When MgIn2HfO6 in R-3 (uniaxial [1-100] strain of -1.5%) is calculated with TASK, the calculated smallest direct gap is 4.403 eV.